First-principles data

1. rhombohedral intermetallic SrNiAuCd (space group R3m), +1.5% equibiaxial strain in (11-20): PBEsol+DMFT largest lasting magnetic moment of any d shell in the paramagnetic regime 0.104 μB, largest instantaneous d-shell magnetic moment 0.894 μB, effective mass enhancement 1.273
2. trigonal intermetallic Rh2In3 (space group P-3m1), -2.4% strain applied along the [0001] axis: PBEsol+DMFT largest lasting magnetic moment of any d shell in the paramagnetic regime 0.048 μB, largest instantaneous d-shell magnetic moment 1.128 μB, effective mass enhancement 1.082